Within r2SCAN, a (101) film of CaCo2As2 (about 11 Å thick (on the ordered crystal's own axes), with Sb for the outermost As) is found to have a magnetization M of 0.27 Bohr magnetons per atom. Within r2SCAN, CoCu₂ (#225) is found to have a magnetization M of 0.69 Bohr magnetons per atom. Within r2SCAN, the (112̄0) surface plane of CoCu (#187) (6.1 Å thin film) is found to have a magnetization M of 0.93 Bohr magnetons per atom. CoCu5 (P2/m) was studied in PBEsol, where its magnetization M equals 0.22 Bohr magnetons per atom. The (112̄0) surface plane of RhCo (#166) (6.6 Å thin film) was studied in PBE, where its magnetization M equals 1.36 Bohr magnetons per atom. Mg2CdZn2CuO6 (Cm) was studied in PBE, where its magnetization M equals 0.08 Bohr magnetons per atom. Within PBE, the (111) surface plane of Co (#225) (8.0 Å thin film) is found to have a magnetization M of 1.67 Bohr magnetons per atom. Within PBEsol, CoNiCu (#44) is found to have a magnetization M of 0.76 Bohr magnetons per atom.